compound & space group & system & theory & remark & result \\
\hline
gas-phase protolysis Cu(acac)2 + HN(CH3)2 → Cu(N(CH3)2)(acac) + Hacac & - & Hacac: acetylacetone (enol), acac: acetylacetonate & PW6B95-D3(BJ)//ωB97X-D3(BJ) & the same calculation in ωB97M-V missed its lab check on activation energies; the saddle lies below the separated products & activation enthalpy at 298 K (from separated reactants, doublet path) 75.0 kJ/mol \\
monoclinic hafnium oxide & - & magnesium-sulfur pair (Mg$_{Hf}$–S$_{O}$), charge -1, spin 1/2, on the O site with 3 Hf at a mean 2.08 Å, about C1 symmetry, nucleus: Hf with 6 O at 2.04 to 2.23 Å and 1 S at 2.75 Å, 2.75 Å from the atom with the most spin & DD-PBE0 on HSE06 geometries & this charge is never the stable one; the isotropic part lacks core polarization & isotropic ¹⁷⁷Hf hyperfine coupling a 29.5 MHz; axial ¹⁷⁷Hf hyperfine coupling b (A∥ = a + 2b) 5.83 MHz \\
solid Ti(hmds)2(NMe2)Cl & - & molecular solid in P21/c, primitive cell of 8 formula units, assumed to pack like the corresponding zirconium compound & rev-vdW-DF2 & - & mean Ti-Cl bond length 2.287 Å; mean Ti-N bond length 1.917 Å; shortest intermolecular H-H contact 2.14 Å; shortest intermolecular Cl-H contact 2.82 Å; shortest intermolecular C-C contact 3.36 Å \\
transition state of the gas-phase protolysis Nb((CH3)3CN)(N(CH3)2)3 + CH3OH → Nb((CH3)3CN)(N(CH3)2)2(CH3O) + HN(CH3)2 & - & singlet pathway & ωB97X-D3(BJ) & - & magnitude of the imaginary frequency 615 cm-1; total Hirshfeld charge on the first reactant's atoms 0.08 e \\
borophosphosilicate glass (Si$_{28}$B$_6$P$_4$O$_{75}$, B:P:Si = 3:2:14) & - & reaction B-O + H2S → B-SH + H-O of one molecule with one B-O bond, lowest among the bonds of this kind examined & r2SCAN+rVV10 & this method missed its lab check on reaction energies; the glass is a bond-switching model & reaction energy (from the free gas and the empty glass, negative if favourable) -0.11 eV \\
free-standing (010) slab of monoclinic (P21/c) ZrO$_2$ with 5 cation layers & - & bare surfaces & r2SCAN+rVV10 & this method missed its lab check & change from the bulk in the spacing between cation layers 1 and 2 (counted from the surface, mean of both faces) -8.1 %; change from the bulk in the spacing between cation layers 2 and 3 (counted from the surface, mean of both faces) 0.9 % \\
fluorinated bixbyite In$_2$O$_3$(111), F areal density 3.4 × 10¹⁴ cm⁻² & - & ligand transfer F* + HCl → Cl* + HF, which hands Cl to a top In atom (originally bonded to 3 O and 3 F), lateral cell area of 1.78 nm² & ωB97M-V//r2SCAN+rVV10 & not checked against measurements; the reagent may bind far more strongly at the surface's O & adsorption energy before reaction (negative if bound) -0.20 eV \\
wurtzite AlN & P63mc & Tc on Al's site, net spin 4 μB at charge 0 and 5 μB at charge -1, in a metastable form at charge 0 & DFT-HSE06 & - & transition level above valence band (0/-1) 3.54 eV; transition level below conduction band (0/-1) 2.06 eV \\